r²SCAN on HSE06 geometries gives Zr_Hf-N_O in HfO2 (hafnium oxide) in Pca21 (charge 0, spin 1/2, on the O site with 3 Hf at a mean 2.10 Å, about C1 symmetry, nucleus: O with 3 Hf at 2.04 to 2.14 Å, 2.81 Å from the atom with the most spin) (remark: the electron may be partly the host's own) an electric quadrupole interaction constant eQV_zz/h of O-17 of 1.83 MHz and a ∫(ρ↑ − ρ↓) dV over the atom's Voronoi cell of 0.025 electrons. DFT (PBEsol) predicts that the band of the Si-O stretch of OH bonded to Si (mixed with the bend of OH bonded to Si; motion of the slab's own bonds; the higher in wavenumber of 2 such; 2 modes per cell) at the reacting site before the step O-SiMe3* + AlMe2(OiPr) → O-AlMe(OiPr)* + SiMe4 (earlier: SiMe3(NMe2) binds at O-H and loses NMe2 as HNMe2) on α-cristobalite SiO2(101) surface with 4.9 single silanol groups per nm² (1.6 nm² cell) (remark: such values missed their lab check in r2SCAN+rVV10) has an intensity-weighted ⟨ν̃_harm⟩ of 952 1/cm.